We ran MACE-MPA-0 (machine-learned potential) on a lead atom occupying an antimony lattice site (next to 3 Cd and 1 Sb) in Cd₃Tl₂Sb₃ in No. 2 (substitution level 1/12) and found that its ΔE_sub is 0.5 eV.
We ran HSE06+D3(BJ) on a neutral Ta vacancy (site 1 of 2) in TaTe3 in P21/m (32-atom cell, Ta-rich) (remark: doubtful: it includes the strain energy of another functional's geometry) and found that its E_form is 3.4 eV.
When La₉Ga₄ in No. 87 is calculated with DFT-PBEsol, the cell volume per atom is 29 Å³/atom.
We ran GAM on Ti₂TaNb₃Mn₆ in No. 107 (remark: doubtful) and found that its largest local spin magnetic moment μ_spin is 0.648 μ_B.
When Sc3Zn2Ga in P-3m1 is calculated with PET-MAD-S 1.6 (machine-learned potential), the bulk modulus B0 is 74 GPa.
We ran r2SCAN+SOC on Zr₂GaC(112̄0) surface in No. 160 (thickness t = 8.2 Å) and found that its vacuum work function is 2.7 eV.
We ran N12 on a scandium atom occupying a niobium lattice site in niobium monoxide (NbO) in No. 221 (substitution level 1/12) and found that its DOS near EF (about ±0.4 eV) is 0.342 states/eV per atom.
When the (101) facet of ditungsten boride (W₂B) in No. 140 (thickness t = 5.4 Å) is calculated with DFT-PBEsol, the vacuum work function is 4.4 eV.
When a nickel atom occupying a cobalt lattice site in Sc₂Ru₃Co in No. 166 (substitution level 1/4) is calculated with hybrid DFT (HSE06), the DOS near EF (about ±0.4 eV) is 0.463 states/eV per atom, the spin polarization P close to the Fermi level is -14.63 %, the total spin magnetic moment of the cell is 2.039 μ_B and the largest local spin magnetic moment μ_spin is 1.890 μ_B.
When a gallium atom occupying a cadmium lattice site in Cs₃CdBr₅ in No. 140 (substitution level 1/4) is calculated with MACE-MPA-0 (machine-learned potential), the ΔE_sub is 1.0 eV.
We ran MACE-MPA-0 (machine-learned potential) on YSiO(112̄0) surface in No. 166 (thickness t = 7.5 Å) and found that its surface energy is 1.1 J m-2.
We ran optPBE-vdW on Ag₂CuSbTe₄ in No. 121 (remark: doubtful: it includes the strain energy of another functional's geometry) and found that its formation enthalpy is 0.0 eV atom⁻¹.
When Ag substituting for Hg in Rb2K2HgP2 in R-3m (1 in 4) is calculated with DFT (r2SCAN), the unit-cell parameter a is 5.713 Å, the lattice parameter c is 28.11 Å, the mean dopant-site bond length (CN = 2) is 2.363 Å and the volumetric strain based on volume per atom is -0.577 %.
We ran optB88-vdW on the (100) surface of BaIr2As2 in I4/mmm (8.1 Å film) (remark: doubtful: it includes the strain energy of another functional's geometry) and found that its surface energy is 1.1 J m-2.
We ran DFT (r2SCAN) on BaMgRu₂O₈ in No. 82 and found that its magnetic moment is 0.2 μ_B/atom.
When Y₆LuGaO in No. 216 is calculated with r2SCAN+rVV10, the theoretical energy gap is 0.0 eV.
We ran DFT (r2SCAN) on a neutral As vacancy (site 4 of 4) in InGa4As4Sb in Cm (30-atom cell) and found that its average outward displacement of the defect's nearest neighbors is -0.148 Å and its maximum host-atom displacement Δr_max is 0.756 Å.
When a bismuth atom occupying a magnesium lattice site in bridgmanite (magnesium metasilicate) (substitution level 1/8) is calculated with DFT (LDA) (remark: doubtful: it includes the strain energy of another functional's geometry), the ΔE_sub is 9.5 eV.
When Fr2RbBiF6 in Fm-3m is calculated with hybrid DFT (HSE06), the theoretical largest Eg near the Fermi energy is 6.027 eV and the theoretical HOMO-LUMO energy gap ΔEHL is 6.027 eV.
When a neutral H interstitial in Ga4Al2PAs5 in P1 (24-atom cell) is calculated with DFT (r2SCAN), the maximum host-atom displacement Δr_max is 0.498 Å.
We ran hybrid DFT (HSE06) on Ca substituting for Mg (13-fold site) in Mg2Ga in P-62m (1 in 18) (remark: doubtful) and found that its DOS near EF (about ±0.4 eV) is 0.267 states/eV per atom.
We ran TASK on Fr2TeS2 in Cmc21 and found that its direction-averaged hole mass mh (harmonic mean) is 6.158 m_e.
When Ba4CaZn in P4/mmm is calculated with DFT-PBEsol, the cell volume per atom is 46 Å³/atom.
We ran PBEsol+SOC on a neutral niobium vacancy in barium iron niobate (Ba₂FeNbO₆) in No. 225 (cell size N_atoms = 40) (remark: not the ground state; doubtful: the moment doesn't fit the electron count, so bands are partly filled on this k-mesh) and found that its total spin magnetic moment of the cell is 14.31 μ_B, its largest local spin magnetic moment μ_spin is 3.237 μ_B and its highest atom-resolved orbital moment mL in absolute value is 0.026 μ_B.